Calculated properties

Crystal  System  Functional  Remark  Enthalpy at 298 K with respect to the infinitely separated reactants [kJ mol⁻¹]
the reactant complex of the gas-phase protolysis IrCl(CO)3 + H2O2 → Ir(OOH)(CO)3 + HCl  singlet  PBE0-D3(BJ)//ωB97X-D3(BJ)  not checked against measurements  -22.8
product-complex minimum on the gas-phase potential energy surface for the protolysis Pt(CH₂CHCH₂)₂ + HBr → Pt(CH₂CHCH₂)Br + CH₃CHCH₂  spin-zero state  r2SCAN-D4//ωB97X-D3(BJ)  not checked against measurements  -133.7
reactant complex of the gas-phase oxidative addition Cu(hfac) + CH3OH → CuH(CH3O)(hfac)  singlet; hfac: hexafluoroacetylacetonate  ωB97M-V//ωB97X-D3(BJ)  not checked against measurements  -88.3
reactant-side complex in the gas-phase protolytic ligand exchange Ti(CH₃)Cl₃ + (CH₃)₂NNH₂ → Ti(CH₃N(CH₃)NH)(CH₃)Cl₂ + HCl  spin-zero state  ωB97M-V//ωB97X-D3(BJ)  not checked against measurements  -64.9